Simulation summary

- cesium potassium cobalt oxide Cs4K2Co2O5 (C2/m, #12): PBE+U largest spin moment on one atom 2.520 μB
- LiCa3MgB3N6 (R-3m), +3.6% biaxial strain in the (0001) plane, other dimensions held: r2SCAN energy relative to the unstrained cell 22.33 meV/atom, mean in-plane stress, positive in tension 7.615 GPa
- ZnSiN2 (P3m1), at 5 GPa: PBE0@PBE computed band gap 3.14 eV
- CuPt-ordered In0.5Ga0.5As, uniaxial [0001] strain of +1%: vdW-DF-cx volume 26.5 Å³ per atom
- stannite Cu2HgSnSe4 (I-42m), +4.5% shear strain between [100] and [001]: r2SCAN energy relative to the unstrained cell 4.625 meV/atom, shear stress 1.347 GPa
- tin oxide SnO2 (P3_221, #154): rSCAN (remark: doubtful: it includes the strain energy of another functional's geometry) energy relative to the C2221 structure -60.14 meV/atom
- ruthenium nickel silicide RuNi2Si6 (I4/mmm, #139): SevenNet-l3i5 (machine-learned potential) (remark: without LO-TO splitting) top optical phonon 385 cm⁻¹
- MgGe2SnTe5 (P3m1, #156), uniaxial [0001] strain of -1.5%: rev-vdW-DF2 volume 28.4 Å³ per atom
- Pb8Sb4OH2 (I4/mmm, #139): MACE-MPA-0 (machine-learned potential) (remark: without LO-TO splitting) top optical phonon 817 cm⁻¹
- SnGe2N4 (Pm, #6): PBE volume 14.0 Å³ per atom
- Mg2SiO4 (Fd-3m, #227), +3.6% [001]/[110] shear strain: PBE mean distance to the nearest neighbour 1.793 Å, shortest distance from Si to its first shell of neighbours 1.677 Å, longest distance from Si to its first shell of neighbours 1.684 Å
- Ca3Zn6As3BiP2 (P31m, #157), uniaxial [11-20] strain of +1.6%: PBE volume 22.0 Å³ per atom
- Ti3MoRuCo intermetallic (P4mm, #99): PBE net moment 0.05 μB per atom
- tantalum molybdenum ruthenium silicide Ta2MoRu3Si3 (Amm2, #38): rev-vdW-DF2 (remark: doubtful: the average over energy may be far from the value at the Fermi level itself, and can even change the other way) density of states within about 0.2 eV of the Fermi level 0.688 states/eV per atom
- TiGeSi (C2/c, #15), uniaxial [001] strain of +2%: PBE lattice constant a 4.940 Å, lattice constant b 8.460 Å, lattice constant c 5.096 Å, density 5.362 g/cm³, mean distance to the nearest neighbour 2.616 Å, shortest distance from Ti to its first shell of neighbours 2.616 Å
- NaHSO4 (P2_1/c, #14): PBE (remark: doubtful) hole mass (harmonic mean over directions) 8.246 m_e
- In4PAsSb2 (R3m, #160): LDA density of states within about 0.2 eV of the Fermi level 0.044 states/eV per atom
- CoCu2Al intermetallic (R3m, #160): PBE (remark: doubtful) density of states within about 0.2 eV of the Fermi level 0.648 states/eV per atom
- aluminum nitride AlN: PBEsol lowest optical phonon at the zone centre (negative if imaginary) 235.8 cm⁻¹, mean electronic relative permittivity 4.531, long-wavelength refractive index (mean over directions) 2.129, birefringence (extraordinary less ordinary index) 0.054 [measured: electronic permittivity 4.6, refractive index 2.15 (infrared)]
- AsTaF8 (Cmmm, #65), at 0.5 GPa: HSE06@PBE computed smallest direct gap 4.525 eV
- aluminum selenide AlSe, sheet, uniaxial strain ε_xx = +1.5%, x ∥ shortest lattice vector: PBEsol+D3(BJ) hole mass (harmonic mean over directions) 0.812 m_e, energy relative to the unstrained cell 1.300 meV/atom, uniaxial stress, positive in tension 0.643 N/m
- In2AlSb3 (Imm2): r2SCAN density 5.191 g/cm³, mean distance to the nearest neighbour 2.729 Å, lattice constant a 4.545 Å, lattice constant b 13.62 Å, lattice constant c 6.425 Å, mean distance from the Sb site to its 4 nearest neighbours 2.784 Å
- ordered Mg0.25Zn0.75O (Cc, #9): rigid-ion Morse (force field) volume 11.7 Å³ per atom
- ruthenium platinum nickel silicide RuPt2NiSi2 (R-3m, #166): LAK (remark: doubtful: it includes the strain energy of another functional's geometry) energy of formation -0.03 eV per atom
- L11 PtCu (R-3m): LDA computed band gap 0.00 eV
- VReS4, sheet, -1% biaxial strain in its plane: r2SCAN mean electron mass 0.55 electron masses
- MgZnSiO4 (Imma), -1.2% uniaxial strain along [010]: r2SCAN volume 9.5 Å³ per atom
- FeCoPd (P3m1): LDA density of states within about 0.2 eV of the Fermi level 1.245 states/eV per atom, mean Fermi velocity 2.349 10⁵ m/s, spin polarisation near the Fermi level -73.48 %, largest spin moment on one atom 2.743 μB
- tetragonal perovskite BaTiO3, uniaxial [001] strain of +1%: HSE06 computed band gap 3.27 eV [measured: BaTiO3 (P4mm): band gap 3.2 eV (undoped)]
- 1T-TiTe2 (P-3m1, #164), -0.8% equibiaxial strain in (0001): r²SCAN+D3(BJ) (remark: without LO-TO splitting) top optical phonon 280 cm⁻¹
- HfZr2CN2 (C2/m, #12): PET-OMat-S (machine-learned potential) lowest optical phonon at the zone centre (negative if imaginary) 101.1 cm⁻¹
- thallium bromide TlBr, sheet, ε_biax = +1.6% in plane: LDA computed smallest direct gap 2.799 eV